First-principles data

Formula, Space group, Method, K_0 [GPa]
Ti5WO13, P-1, r2SCAN, 162